Computed values

Sc2CrVO6 [No. 146] by r2SCAN+U => density of states effective mass for electrons 29 m0, effective density of states at the conduction band edge at room temperature 3.9e+21 per cm³, splitting between the lowest CB and the next like-spin CB 0.64 eV, effective mass (holes) 33 m0, effective hole mass for density of states calculations 24 m0, Nv at room temperature 3e+21 per cm³
CsMo3I3Cl4 [No. 163] by r2SCAN+U+rVV10 => density of states effective mass for electrons 21 m0, effective density of states at the conduction band edge at room temperature 2.4e+21 per cm³, energy separation between the two lowest conduction bands 0.00 eV, effective mass (holes) 6.6 m0, effective hole mass for density of states calculations 7.5 m0, Nv at room temperature 5.1e+20 per cm³
RbIn2TaCl8 [No. 10] by r2SCAN+rVV10 => density of states effective mass for electrons 2.5 m0, effective density of states at the conduction band edge at room temperature 9.6e+19 per cm³, energy separation between the two lowest conduction bands 0.09 eV, effective mass (holes) 0.83 m0, effective hole mass for density of states calculations 2.4 m0, Nv at room temperature 9.2e+19 per cm³
PdPaF6 [P-1] by r2SCAN+rVV10 => density of states effective mass for electrons 12 m0, effective density of states at the conduction band edge at room temperature 1.1e+21 per cm³, splitting between the lowest CB and the next like-spin CB 0.22 eV, energy of the opposite-spin conduction band minimum above the CBM 0.03 eV, effective hole mass for density of states calculations 22 m0, Nv at room temperature 2.6e+21 per cm³